Hf2SSe3, isolated sheet, in-plane strain: +1.5%, biaxial; CHGNet 0.3.0 (machine-learned potential); total energy per atom referenced to zero strain: 1.723 meV/atom; average in-plane stress (tensile positive): 0.468 N/m
Cu3TaSe2S2 (space group Cmm2), -1% biaxial strain in the (001) plane; PET-MAD-S 1.6 (machine-learned potential); total energy per atom referenced to zero strain: 1.345 meV/atom; direction-averaged in-plane stress σ_ip (positive for tension): -0.986 GPa